Simulation summary

Calculations on iron at the molybdenum position (FeMo) in RhMo2Ta3 (space group P4/mmm) (1/8 substitution) with DFT (PBEsol) yield an electronic density of states near the Fermi level (within about 0.4 eV) of 0.657 states/eV per atom, an electron spin polarization in an energy window around E_F of 1.47 %, a total spin magnetic moment of the cell of 0.147 μB and a maximum atom-resolved spin moment of 0.234 μB.
With hybrid DFT (HSE06), we obtain for Sn4Zn3CuBa2 (space group C222) an electronic density of states near the Fermi level (within about 0.4 eV) of 0.273 states/eV per atom.
With r2SCAN+D3(BJ)-ATM, we obtain for F substituting for O (next to 2 Sc, 1 V and 1 Zn) in ScZnVO4 (space group Imma) (1 in 16) (remark: doubtful: the cells may differ in a second way, such as a distortion that only some of them made, so their differences needn't come from the stated change) an electronic density of states near the Fermi level (within about 0.4 eV) of 0.190 states/eV per atom.
Calculations on a neutral Sr vacancy in SrAgAl6 (space group P4/mmm) (32-atom cell) with rSCAN yield an electronic density of states near the Fermi level (within about 0.4 eV) of 0.272 states/eV per atom.
Calculations on a neutral vacant platinum site (VPt) (next to 6 Se) in Pt2TiSSe5 (space group P3m1) (calculated in a cell of 36 atoms) with rVV10 yield an electronic density of states near the Fermi level (within about 0.4 eV) of 0.399 states/eV per atom.
With hybrid DFT (HSE06), we obtain for a 2D form of NbSe5 an electronic density of states near the Fermi level (within about 0.4 eV) of 0.235 states/eV per atom.
Calculations on Sn4Cu5Au (space group P1) with optPBE-vdW yield an electronic density of states near the Fermi level (within about 0.4 eV) of 0.316 states/eV per atom.
Calculations on neutral antisite copper on the platinum sublattice (CuPt) (next to 11 Cu and 1 Pt) in Cu8Pt3 (space group C2/m) (calculated in a cell of 33 atoms) with EV93 yield an electronic density of states near the Fermi level (within about 0.4 eV) of 0.343 states/eV per atom.
With DFT (PBEsol), we obtain for platinum at the cobalt position (PtCo) (site 2 of 2) in NiCo2FeSe6 (space group R3) (1/6 substitution) an electronic density of states near the Fermi level (within about 0.4 eV) of 0.687 states/eV per atom.
With HSEsol, we obtain for tungsten at the niobium position (WNb) in Al4RuNbTi2 (space group Pmmm) (1/4 substitution) an electronic density of states near the Fermi level (within about 0.4 eV) of 0.484 states/eV per atom.
Calculations on a neutral vacant nickel site (VNi) in Ni2Y5As (space group Fmmm) (calculated in a cell of 32 atoms) with DFT (r2SCAN) yield an electronic density of states near the Fermi level (within about 0.4 eV) of 0.833 states/eV per atom.
With DFT (r2SCAN), we obtain for a neutral Fe vacancy (site 2 of 3) in Mn2Fe3Ga3 (space group Pmmm) (32-atom cell) an electronic density of states near the Fermi level (within about 0.4 eV) of 0.536 states/eV per atom, an electron spin polarization in an energy window around E_F of -25.74 % and a maximum atom-resolved spin moment of 3.428 μB.
With DFT (r2SCAN), we obtain for HfZrIr4Zn2 (space group I-4m2) an electronic density of states near the Fermi level (within about 0.4 eV) of 0.298 states/eV per atom.
Calculations on mercury at the gold position (HgAu) in CuAu2 (space group I4/mmm) (1/18 substitution) with PBEsol+D3(BJ)-ATM yield an electronic density of states near the Fermi level (within about 0.4 eV) of 0.269 states/eV per atom.
With SCAN+rVV10, we obtain for TaW2Nb (space group Immm) an electronic density of states near the Fermi level (within about 0.4 eV) of 0.710 states/eV per atom.
Calculations on Au substituting for Ag in phi-AgIn2 (space group I4/mcm) (1 in 8) with DFT (PBEsol) yield an electronic density of states near the Fermi level (within about 0.4 eV) of 0.377 states/eV per atom.